AgCuFr₂S₄Ti [C222] / r²SCAN / formation energy -1.2 eV/atom
RuTa₂Zr [P4mm] / PET-OMAD-S (machine-learned potential) / formation energy -0.2 eV/atom
CaYSeS [R3m] / r2SCAN+rVV10 / formation energy -2.3 eV/atom
C₅Si₃Ti₂ [I-4m2] / BEEF-vdW / formation energy -0.2 eV/atom
ordered GeS₀.₂₅Se₀.₇₅ [R-3m] / PET-OMat-S (machine-learned potential) / formation energy -0.2 eV/atom
Pb₄SrY [I-4m2] / r²SCAN / formation energy -0.3 eV/atom
CdMg₂S₅Zn₂ [I-4m2] / PET-OMAD-S (machine-learned potential) / formation energy -1.0 eV/atom
Al₂Co₂SiSn [Imma] / GGA-PBEsol / formation energy -0.3 eV/atom
MgScSnZn [F-43m] / AM05 / formation energy -0.3 eV/atom
CdIn₂Ni₉ [P-3m1] / r²SCAN / formation energy 0.0 eV/atom
Ag₂Br₆GeSn [R3] / WC (remark: doubtful: it includes the strain energy of another functional's geometry) / formation energy -0.6 eV/atom
AlGaLu₂N₄ [C2/m] / r²SCAN / formation energy -1.3 eV/atom
GeMg₃Pt₃ [R-3m] / r²SCAN / formation energy -0.7 eV/atom
IrRuSi₂Zr [I-4m2] / LDA / formation energy -0.9 eV/atom
Au₂ClI₃K₂ [Cm] / GGA-PBEsol / formation energy -0.9 eV/atom
CTiZr [P-62m] / GGA-PBEsol / formation energy -0.4 eV/atom